Calculated properties

Within r2SCAN+rVV10, TaF<sub>5</sub> adsorbate on Si(111) with a complete Si–H termination layer (adsorbed without dissociation, 0.87/nm²) is found to have a shortest adsorbate–surface Ta–H distance of 2.10 angstrom and a largest Δr(Ta–F) upon adsorption of 0.037 angstrom.